DFT results

r2SCAN+U and HSE06 predicts that nickel stannate (NiSnO$_{3}$) (R3c) (remark: signs depend on the cell's orientation) has a piezoelectric coefficient e15 of 0.23 C/m2, a piezoelectric coefficient e22 of 0.13 C/m2, a piezoelectric coefficient e31 of -0.02 C/m2 and a piezoelectric coefficient e33 of -0.53 C/m2.
r2SCAN+U and HSE06 predicts that BaLaNiNbO$_{6}$ (P1) (remark: signs depend on the cell's orientation) has a piezoelectric coefficient e21 of 0.49 C/m2, a piezoelectric coefficient e22 of 1.20 C/m2, a piezoelectric coefficient e23 of 0.11 C/m2, a piezoelectric coefficient e24 of 0.35 C/m2, a piezoelectric coefficient e25 of -0.10 C/m2 and a piezoelectric coefficient e26 of -0.32 C/m2.
r2SCAN and PBEsol+U gives La3AlCrS7 (P21) (remark: signs depend on the cell's orientation) a piezoelectric coefficient e34 of 0.11 C/m2 and a piezoelectric coefficient e36 of -0.06 C/m2.
r2SCAN and HSE06 predicts that BaAgZnF$_{6}$ (C2) (remark: signs depend on the cell's orientation) has a piezoelectric coefficient e14 of -0.16 C/m2, a piezoelectric coefficient e16 of 0.38 C/m2, a piezoelectric coefficient e21 of 0.20 C/m2, a piezoelectric coefficient e22 of 0.34 C/m2, a piezoelectric coefficient e23 of 0.17 C/m2 and a piezoelectric coefficient e25 of 0.01 C/m2.
r2SCAN+rVV10 and r2SCAN predicts that BaAu2SnSe3S (P1) (remark: signs depend on the cell's orientation) has a piezoelectric coefficient e11 of -0.12 C/m2, a piezoelectric coefficient e12 of -0.08 C/m2, a piezoelectric coefficient e13 of 0.09 C/m2, a piezoelectric coefficient e14 of -0.02 C/m2, a piezoelectric coefficient e15 of -0.06 C/m2 and a piezoelectric coefficient e16 of -0.05 C/m2.
r2SCAN+rVV10 and r2SCAN gives BiIn$_{3}$S$_{4}$ (Cc) (remark: signs depend on the cell's orientation) a piezoelectric coefficient e11 of -0.33 C/m2, a piezoelectric coefficient e12 of -0.05 C/m2, a piezoelectric coefficient e13 of -0.34 C/m2, a piezoelectric coefficient e15 of -0.09 C/m2, a piezoelectric coefficient e24 of 0.45 C/m2 and a piezoelectric coefficient e26 of -0.15 C/m2.
r2SCAN+U and HSE06 predicts that Ni$_{3}$Ti$_{3}$Te$_{2}$O$_{16}$ (Cm) (remark: signs depend on the cell's orientation) has a piezoelectric coefficient e11 of -0.42 C/m2, a piezoelectric coefficient e12 of 0.08 C/m2, a piezoelectric coefficient e13 of 0.21 C/m2, a piezoelectric coefficient e15 of 0.38 C/m2, a piezoelectric coefficient e24 of -0.13 C/m2 and a piezoelectric coefficient e26 of 0.08 C/m2.
r²SCAN predicts that MgZn3W4O16 (P2) (remark: signs depend on the cell's orientation) has a piezoelectric coefficient e14 of -0.07 C/m2, a piezoelectric coefficient e16 of 0.13 C/m2, a piezoelectric coefficient e21 of 0.02 C/m2, a piezoelectric coefficient e22 of -0.17 C/m2, a piezoelectric coefficient e23 of -0.15 C/m2 and a piezoelectric coefficient e25 of -0.05 C/m2.
r2SCAN+rVV10 and r2SCAN predicts that Ca4Sb2S (I-42d) (remark: signs depend on the cell's orientation) has a piezoelectric coefficient e14 of 0.22 C/m2 and a piezoelectric coefficient e36 of 1.34 C/m2.
r²SCAN predicts that calcium dichromate (CaCr$_{2}$O$_{7}$) (P2$_{1}$) (remark: signs depend on the cell's orientation) has a piezoelectric coefficient e34 of -0.04 C/m2 and a piezoelectric coefficient e36 of 0.01 C/m2.
r²SCAN predicts that AgIn$_{2}$SbO$_{6}$ (R3) (remark: signs depend on the cell's orientation) has a piezoelectric coefficient e11 of -0.22 C/m2, a piezoelectric coefficient e14 of 0.14 C/m2, a piezoelectric coefficient e15 of 0.13 C/m2, a piezoelectric coefficient e22 of 0.06 C/m2, a piezoelectric coefficient e31 of -0.05 C/m2 and a piezoelectric coefficient e33 of -0.52 C/m2.
r2SCAN+rVV10 and r2SCAN gives Ag$_{2}$IF·H$_{2}$O (P2$_{1}$) (remark: signs depend on the cell's orientation) a piezoelectric coefficient e34 of 0.05 C/m2 and a piezoelectric coefficient e36 of 0.05 C/m2.
r2SCAN+rVV10 and r2SCAN gives MgCdTe$_{2}$ (Pm) (remark: signs depend on the cell's orientation) a piezoelectric coefficient e31 of -0.03 C/m2, a piezoelectric coefficient e32 of -0.02 C/m2, a piezoelectric coefficient e33 of 0.04 C/m2 and a piezoelectric coefficient e35 of -0.02 C/m2.
r²SCAN gives Pr3Si2O7Cl3 (P21) (remark: signs depend on the cell's orientation) a piezoelectric coefficient e14 of -0.19 C/m2, a piezoelectric coefficient e16 of -0.11 C/m2, a piezoelectric coefficient e21 of -0.14 C/m2, a piezoelectric coefficient e22 of -0.65 C/m2, a piezoelectric coefficient e23 of -0.32 C/m2 and a piezoelectric coefficient e25 of -0.21 C/m2.
r²SCAN gives InAl$_{7}$N$_{8}$ (Cm) (remark: signs depend on the cell's orientation) a piezoelectric coefficient e11 of 1.35 C/m2, a piezoelectric coefficient e12 of -0.57 C/m2, a piezoelectric coefficient e13 of -0.57 C/m2, a piezoelectric coefficient e15 of 0.01 C/m2, a piezoelectric coefficient e24 of 0.15 C/m2 and a piezoelectric coefficient e26 of -0.33 C/m2.
r2SCAN+U and HSE06 predicts that La$_{2}$CoTi$_{3}$O$_{10}$ (I-4m2) (remark: signs depend on the cell's orientation) has a piezoelectric coefficient e15 of 0.02 C/m2 and a piezoelectric coefficient e31 of -0.10 C/m2.
r2SCAN+rVV10 and r2SCAN gives nitrogen sesquioxide (N$_{2}$O$_{3}$) (P2$_{1}$2$_{1}$2$_{1}$) (remark: signs depend on the cell's orientation) a piezoelectric coefficient e14 of 0.13 C/m2, a piezoelectric coefficient e25 of -0.19 C/m2 and a piezoelectric coefficient e36 of -0.08 C/m2.
r²SCAN gives ZnAl2SeS3 (P1) (remark: signs depend on the cell's orientation) a piezoelectric coefficient e31 of 0.00 C/m2, a piezoelectric coefficient e32 of -0.02 C/m2, a piezoelectric coefficient e33 of 0.00 C/m2, a piezoelectric coefficient e34 of 0.01 C/m2, a piezoelectric coefficient e35 of 0.02 C/m2 and a piezoelectric coefficient e36 of -0.14 C/m2.
r2SCAN+rVV10 and r2SCAN gives Mg$_{2}$HgSe$_{3}$ (Cc) (remark: signs depend on the cell's orientation) a piezoelectric coefficient e31 of 0.16 C/m2, a piezoelectric coefficient e32 of 0.15 C/m2, a piezoelectric coefficient e33 of -0.29 C/m2 and a piezoelectric coefficient e35 of 0.01 C/m2.
r2SCAN+rVV10 and r2SCAN predicts that BaAg$_{2}$SnSe$_{3}$S (P1) (remark: signs depend on the cell's orientation) has a piezoelectric coefficient e11 of 0.23 C/m2, a piezoelectric coefficient e12 of -0.04 C/m2, a piezoelectric coefficient e13 of -0.06 C/m2, a piezoelectric coefficient e14 of -0.01 C/m2, a piezoelectric coefficient e15 of -0.05 C/m2 and a piezoelectric coefficient e16 of 0.04 C/m2.
r²SCAN gives SrSbAsO6 (P312) (remark: signs depend on the cell's orientation) a piezoelectric coefficient e14 of -0.04 C/m2 and a piezoelectric coefficient e22 of 0.23 C/m2.
r2SCAN+rVV10 and r2SCAN predicts that germanium ditelluride (GeTe$_{2}$) (I-42d) (remark: signs depend on the cell's orientation) has a piezoelectric coefficient e14 of -0.09 C/m2 and a piezoelectric coefficient e36 of 0.10 C/m2.
r2SCAN+rVV10 and HSE06 predicts that Cu4Ge3SiO12 (Pmm2) (remark: signs depend on the cell's orientation) has a piezoelectric coefficient e15 of -0.03 C/m2, a piezoelectric coefficient e24 of 0.01 C/m2, a piezoelectric coefficient e31 of -0.01 C/m2, a piezoelectric coefficient e32 of -0.01 C/m2 and a piezoelectric coefficient e33 of -0.01 C/m2.
r2SCAN+rVV10 and r2SCAN predicts that Au$_{2}$GeS$_{3}$ (Cmc2$_{1}$) (remark: signs depend on the cell's orientation) has a piezoelectric coefficient e15 of 0.03 C/m2, a piezoelectric coefficient e24 of -0.08 C/m2, a piezoelectric coefficient e31 of 0.04 C/m2, a piezoelectric coefficient e32 of 0.00 C/m2 and a piezoelectric coefficient e33 of 0.10 C/m2.